First-principles data

| formula | space group | system | theory | remark | result |
|---|---|---|---|---|---|
| TaB | Cmcm | dilute O solute on B's site | DFT (r2SCAN) | with a chemical potential of -1.6 eV for the replaced atom | heat of solution ΔH_sol from the pure element -1.11 eV |
| TeO3 | R-3c | Ni on Te's site | hybrid DFT (HSE06) | - | transition level ε(3+/-) measured from the VBM 1.14 eV; transition level ε(3+/-) measured down from the CBM 1.79 eV; transition level ε(-/2-) measured from the VBM 1.53 eV; transition level ε(-/2-) measured down from the CBM 1.40 eV |
| (11-20)-oriented delafossite SmCuO2 surface | - | terminated by SmCuO2 over SmCuO2 | DFT (r2SCAN) | - | vertical relaxation of surface samarium (negative towards the centre of the slab) -0.18 Å; vertical relaxation of surface copper (negative towards the centre of the slab) -0.18 Å; vertical relaxation of surface oxygen (negative towards the centre of the slab) -0.13 Å |
| epsilon-Mn4N | - | dilute Al solute | DFT (r2SCAN) | it replaces Mn; with a chemical potential of -0.04 eV for the replaced atom | heat of solution ΔH_sol from the pure element -0.44 eV |